DFT results

CaB<sub>9</sub>N in No. 166 by r²SCAN → VB1–VB2 splitting 0.86 eV
Ti<sub>4</sub>CuAu<sub>3</sub> in No. 99 by r²SCAN → shear modulus 67.2 GPa, elastic modulus 176 GPa, Poisson's ratio 0.31, density ρ 10.8 g/cm3, B 154 GPa, universal elastic anisotropy index 1.1
NaSn2IBr4 in C2/m by r²SCAN+rVV10 → hole mass along an axis tilted 17° from [101] 0.50 m_e, m<sub>h</sub>* (∥ b) 1.2 m_e, hole mass along an axis tilted 6° from [10−1] 1.3 m_e
NiIrB in Fdd2 by r²SCAN → m(Ni) 0.35 μ_B, m(Ir) 0.03 μ_B
Ti3Zn2Ga in Cmmm by r²SCAN → volume dependence of the magnetic moment, ∂ln m/∂ln V 0.80, B 118 GPa
Co<sub>3</sub>Ni<sub>12</sub>Cu in No. 123 by r²SCAN → mean atomic volume 11 Å³ per atom
ZrAl in No. 123 by r²SCAN → interband contribution to ε<sub>2</sub> at 0.5 eV 28, interband contribution to ε<sub>2</sub> at 0.75 eV 32, interband contribution to ε<sub>2</sub> at 1 eV 20, interband contribution to ε<sub>2</sub> at 1.25 eV 17, interband contribution to ε<sub>2</sub> at 1.5 eV 17, interband contribution to ε<sub>2</sub> at 2 eV 16
SrSn<sub>3</sub>S<sub>4</sub> in No. 6 by r²SCAN+rVV10 → elastic stiffness constant C<sub>46</sub> 0.4 GPa
KGaGe in P-6m2 by r²SCAN → mean atomic volume 28 Å³ per atom
La<sub>2</sub>NTe in No. 66 by r²SCAN+rVV10 → net magnetic moment μ 0.0 μ_B/atom
Ca<sub>4</sub>AgGa<sub>3</sub> in No. 25 by r²SCAN → elastic stiffness constant C<sub>11</sub> 40.5 GPa, elastic stiffness constant C<sub>12</sub> 31.4 GPa, elastic stiffness constant C<sub>13</sub> 28.9 GPa, elastic stiffness constant C<sub>22</sub> 76.0 GPa, elastic stiffness constant C<sub>23</sub> 28.9 GPa, elastic stiffness constant C<sub>33</sub> 64.7 GPa
C<sub>6</sub>H<sub>6</sub>ONBr in No. 4 by r²SCAN+rVV10 → mean Bader basin volume V<sub>Bader</sub> of C 9.5 Å3, mean Bader basin volume V<sub>Bader</sub> of H 5.4 Å3, mean Bader basin volume V<sub>Bader</sub> of O 16.2 Å3, mean Bader basin volume V<sub>Bader</sub> of N 15.3 Å3, mean Bader basin volume V<sub>Bader</sub> of Br 33.6 Å3
LaNi<sub>5</sub>Al<sub>7</sub> in No. 44 by r²SCAN → intensity reflection coefficient at 450 nm 51 %, intensity reflection coefficient at 550 nm 48 %, intensity reflection coefficient at 633 nm 51 %, intensity reflection coefficient at 650 nm 52 %
Cu<sub>3</sub>P<sub>2</sub>S<sub>8</sub> in No. 164 by r²SCAN+rVV10 → avg. Bader charge (Cu) 0.76 e, avg. Bader charge (P) 1.69 e, avg. Bader charge (S) -0.71 e
copper thiochromite in No. 62 by r²SCAN → electronic density of states at the Fermi level N(E<sub>F</sub>) 0.52 per eV per atom
Tl2NiCl3F in Immm by HSE06 → calculated bandgap 3.4 eV
CsAg<sub>2</sub>Cl<sub>3</sub> in No. 71 by r²SCAN+rVV10 → d<sub>NN</sub>(Ag–Cl) 2.56 Å, d<sub>NN</sub>(Cs–Cl) 3.53 Å
Ir<sub>2</sub>PtZn<sub>8</sub> in No. 65 by r²SCAN → electronic density of states at the Fermi level N(E<sub>F</sub>) 0.39 per eV per atom
Tl<sub>2</sub>NpI<sub>2</sub>Br<sub>4</sub> in No. 12 by r²SCAN+U → d<sub>NN</sub>(Np–Br) 2.77 Å, d<sub>NN</sub>(Np–I) 3.01 Å, d<sub>NN</sub>(Tl–Br) 3.40 Å
Fr<sub>2</sub>RaP<sub>2</sub>O<sub>6</sub> in No. 166 by r²SCAN → electron effective mass m* 0.49 m_e
Rb<sub>3</sub>Na<sub>3</sub>MnBr<sub>8</sub> in No. 166 by r²SCAN+U+rVV10 → electron effective mass m* 0.40 m_e
Sc<sub>2</sub>Ir<sub>2</sub>Zn in No. 15 by r²SCAN → intensity reflection coefficient at 450 nm 50 %, intensity reflection coefficient at 550 nm 49 %, intensity reflection coefficient at 633 nm 52 %, intensity reflection coefficient at 650 nm 52 %
K2SrI2Br2 in C2/m by r²SCAN+rVV10 → mean atomic volume 38 Å³ per atom
CeZnB<sub>5</sub>O<sub>10</sub> in No. 14 by r²SCAN+U shifted to the HSE06 gap → lowest photon energy with direct absorption coefficient α<sub>dir</sub> ≥ 1 μm⁻¹ 6.93 eV, calculated absorption onset relative to the band gap 2.23 eV, lowest photon energy with direct absorption coefficient α<sub>dir</sub> ≥ 10 μm⁻¹ 8.49 eV, α<sub>direct</sub> at λ = 589 nm 0.00 per μm, ideal PCE at 0.5 μm absorber thickness (direct transitions only) 0.0 %